Simulation summary

a-InZnO (In:Zn = 1:2), Zn atom (bonded to 4 O; 3.81 Å from the defect) at interstitial H (charge -1; as a hydroxyl; nearest metals In at 2.5 Å, In at 2.6 Å, In at 2.8 Å, In at 2.9 Å and In at 3.3 Å) by DFT-r2SCAN (remark: such values missed their lab check; a learned potential made the glass; metals trap two of the electrons, and in HSE06 such forms are almost never as stable as charge +1; includes a lasting rearrangement of the glass) => quadrupole coupling C_Q of ⁶⁷Zn -22.4 MHz, field-gradient asymmetry η 0.68
amorphous Ga-Zn oxide (Ga:Zn = 1:5), Zn atom (bonded to 4 O; 2.07 Å from the defect) at an O vacancy (charge +2; the missing O was bonded to 1 Ga and 3 Zn; nearest metals Zn at 1.8 Å, Zn at 2.1 Å, Zn at 2.3 Å, Ga at 2.5 Å and Zn at 3.2 Å) by DFT-r2SCAN (remark: such values missed their lab check; a learned potential made the glass) => quadrupole coupling C_Q of ⁶⁷Zn 35.0 MHz, field-gradient asymmetry η 0.63